First-principles data

At the r2SCAN+rVV10 level, C18H20MnN4O8 (space group P-1) (remark: without LO-TO splitting) shows a maximum zone-center phonon frequency (no LO-TO splitting) of 3407 cm^-1. According to r2SCAN+U+rVV10, MnInBr3 (space group Pnma) (remark: without LO-TO splitting) has a maximum zone-center phonon frequency (no LO-TO splitting) of 212 cm^-1.